Simulation summary

According to HSE06, MgHg₂SeTe₂ (Cm, No. 8) has a theoretical minimum direct band gap of 0.811 eV.

At the optB88-vdW level, the (110) surface of TiSnS3Se (Imm2) (10.1 Å film) shows a theoretical minimum direct band gap of 0.644 eV.

At the r²SCAN+rVV10 level, the (100) surface of Ga2BN3 (Imm2) (8.8 Å film) shows a theoretical minimum direct band gap of 2.532 eV.

At the N12-SX level, the (0001) surface of hexagonal YH3O3 (P63/m) (8.7 Å film) shows a theoretical minimum direct band gap of 5.368 eV.

According to MGGAC, an atomically thin sheet of CdAt₂ (R3̄m, No. 166) (1L) has a theoretical minimum direct band gap of 3.152 eV.

In experiments on CdO (rock salt, Fm-3m), the smallest direct gap is 2.3 eV. According to HSEsol, wurtzite cadmium monoxide (P6₃mc, No. 186) has a theoretical minimum direct band gap of 1.004 eV.

At the HSEsol level, a (110)-oriented surface of Ti₂GeO₆ (C2/c, No. 15) (7.7 Å slab) shows a theoretical minimum direct band gap of 5.378 eV.

At the sX-LDA level, a (112̄0)-oriented surface of LiCaGaF₆ (P312, No. 149) (5.1 Å slab) shows a theoretical minimum direct band gap of 7.677 eV.

According to HSE06+D3, Ca₂SCl₂ (R3̄m, No. 166) has a theoretical minimum direct band gap of 5.469 eV.

At the HSE06 level, a (112̄0)-oriented surface of In₅N₂PAs₂ (R3m, No. 160) (5.9 Å slab) shows a theoretical minimum direct band gap of 1.242 eV.

At the HSE12 level, a (110)-oriented surface of Ba₂Sn₃O₈ (C2/m, No. 12) (11.4 Å slab) shows a theoretical minimum direct band gap of 4.147 eV.

At the HSE06 level, the (110) surface of Hg2SeTe (Pmn21) (12.0 Å film) shows a theoretical minimum direct band gap of 1.805 eV.